1. Mn3PrB4O12 in R32, No. 155: PBE+U volume 11 Å3/atom
2. VSSe in P-6m2, No. 187, +2% (0001) biaxial strain: PBE+D3(BJ) (0001) out-of-plane strain -0.866 %
3. NiCo2Si6 in Cmmm, No. 65: PBE crystal density 4.893 g cm⁻³, avg. NN distance rNN 2.323 Å, unit-cell parameter a 5.385 Å, b 16.17 Å, lattice parameter c 5.378 Å
4. Ba3ZrTi2O9 in P4mm: PBEsol (remark: doubtful) harmonic mean of the directional hole effective masses 1.400 m₀
5. α-Zr in P63/mmc: PBEsol electronic density of states near the Fermi level (within about 0.2 eV) 1.012 states/eV per atom
6. Nb4TaN5 in P-6m2, No. 187, uniaxial strain ∥ [11-20]: +1%: PBEsol volume 11 Å3/atom
7. HgSnSeTe in Pmm2, No. 25, uniaxial strain ∥ [010]: +4.5%: rSCAN volume 30 Å3/atom
8. Ca2SO in P4/mmm, No. 123: PBEsol crystal density 2.891 g cm⁻³, avg. NN distance rNN 2.639 Å, unit-cell parameter a 3.732 Å, lattice parameter c 5.287 Å, mean distance d_avg of the 6 nearest atoms from the Ca site 2.641 Å
9. Co4YLaP4 in C2/m, No. 12, +1% (001) biaxial strain: PBE unit-cell parameter a 10.52 Å, b 3.939 Å, lattice parameter c 7.773 Å, crystal density 6.532 g cm⁻³, avg. NN distance rNN 2.397 Å, smallest first-neighbour distance of cobalt 2.215 Å
10. HfZrGeO6 in P3m1: PBE heat of formation -2.6 eV/atom
11. antimony (Sb) in P6_3/mmc, No. 194: PBE+D3(BJ) electronic density of states near the Fermi level (within about 0.2 eV) 0.662 states/eV per atom, mean magnitude of the group velocity on the Fermi surface 11.30 10⁵ m/s, relative total energy (Pm-3m phase taken as zero) 172.1 meV atom⁻¹
12. InLaSb in I4_1md, No. 109, at a pressure of 1.5 GPa: LDA+SOC electronic density of states near the Fermi level (within about 0.2 eV) 0.436 states/eV per atom